Computed values

crystal & symmetry & system & functional & isotropic part of the ¹⁷O hyperfine tensor [MHz] & ¹⁷O anisotropic HFCC A$_{aniso}$ (A∥ = A$_{iso}$ + 2A_aniso) [MHz] & oxygen-17 quadrupole coupling constant (QCC) [MHz] & spin-up minus spin-down electron count in the atom's Voronoi cell [electrons] \\
\hline
monoclinic hafnium oxide & No. 14 & Zr on the Hf site neighboring Sr on the Hf site, charge -1, spin 1/2, about C1 symmetry, nucleus: O with 2 Hf at 2.03 to 2.10 Å, 1 O at 2.09 Å and 1 Sr at 2.37 Å, with the most spin & PBEsol on HSE06 geometries & -35.2 & -76.4 & -7.27 & 0.483 \\